First-principles data

According to DFT (PBEsol), CoNi₂Si₆ (P3̄m1, No. 164) ([0001] axis strained uniaxially by -2.4%) has a cell length a of 3.803 Å, a cell length c of 9.018 Å, a volumetric mass density of 5.070 g/cm³, an average nearest-neighbor distance of 2.270 Å, a minimum first-shell coordination distance d_min of Co of 2.230 Å and a distance from Co to its farthest first-shell neighbor of 2.301 Å.
At the PBE+D3(BJ) level, HfZrF₈ (P2, No. 3) shows a formation energy of -3.65 eV per atom.